Calculated properties

Calculations on Cd₅S₅SeZn [P2, no. 3] (-3% uniaxial strain parallel to [001]) with SevenNet-l3i5 (machine-learned potential) yield a volume of 25.5 Å³ per atom.